Calculated properties

With PBE+D3(BJ), we obtain for AlInGaB3N3P3 in P3, #143 a hole mass (harmonic mean over directions) of 0.424 m_e.
With r²SCAN, we obtain for Sc2TiSiO7 in Cm, #8 (remark: doubtful) a hole mass (harmonic mean over directions) of 5.131 m_e.
Calculations on a (110)-cut slab of NiPt (about 8 Å thick ({100} on the underlying cubic axes), with Cu for the outermost Pt) with GGA-PBEsol yield a work function of 4.80 eV.
With SevenNet-l3i5 (machine-learned potential), we obtain for a neutral Li interstitial in TiO2-II in Pbcn (24-atom cell, O-rich) a defect formation energy of -0.97 eV.